Computed values

[r²SCAN] PbPtZr (F-43m, no. 216): net moment = 0.0 μB/atom
[HSE] BaFe2Se4 (I4/m): net moment = 0.0 μB/atom
[r²SCAN] AlTi6GeH2 (Fm-3m, no. 225) (remark: the magnetic order is undecided): net moment = 0.0 μB/atom
[vdW-DF-cx] Sn2PbBr2F4 (Fmm2, no. 42): net moment = 0.0 μB/atom
[GGA-PBE] Hf3N4 (Cm, no. 8): net moment = 0.0 μB/atom
[HSEsol] Cd3Cs2FrAs3 (P-62m, no. 189): net moment = 0.0 μB/atom
[r2SCAN+rVV10] half-Heusler BiRhZr: net moment = 0.0 μB/atom
[r2SCAN+U] CoAg2Cl6 (P-1, no. 2) (remark: the magnetic order is undecided): net moment = 0.6 μB/atom
[r2SCAN+U] ZrCrF6 (P-1, no. 2): net moment = 0.0 μB/atom
[r²SCAN] Al2CuPN4 (Pnma, no. 62): net moment = 0.0 μB/atom
[r²SCAN] NbEuO4 (I4_1/amd, no. 141) (remark: the magnetic order is undecided): net moment = 0.0 μB/atom
[GGA-PBE] TmNi2Be3 (P6/mmm) (remark: 4f moments left out): net moment = 0.0 μB/atom